Calculated properties

cadmium iodide, 2D slab by hybrid DFT (HSE06) -> calculated smallest direct gap 3.688 eV
nickel oxalate (P2_1/c) by DFT (r2SCAN) -> net moment 0.0 μB/atom
Zn4CdS2Se3 (Imm2), biaxially strained by -3% in the (100) plane, cell otherwise fixed by PBEsol+D3(BJ) -> mean electron mass 0.14 m_e
Mo4Ir intermetallic (I4/m) by hybrid DFT (HSE06) (remark: without LO-TO splitting) -> top optical phonon 242 cm-1
titanium niobium oxide (Ti3NbO8) (Cmmm) by DFT (r2SCAN) -> density of states within about 0.4 eV of the Fermi level 0.563 states/eV per atom, spin polarisation near the Fermi level 72.78 %, largest spin moment on one atom 0.208 μB
In2Ga2PSb3 (P-4m2) by DFT (PBEsol) -> energy of formation -0.1 eV/atom
HgSnBi2 intermetallic (Fm-3m) by DFT (r2SCAN) -> density of states within about 0.2 eV of the Fermi level 0.638 states/eV per atom, mean Fermi velocity 8.566 10⁵ m/s
Hf2FeCo6 intermetallic (C2/m) by WC (remark: doubtful: it includes the strain energy of another functional's geometry) -> energy of formation -0.3 eV/atom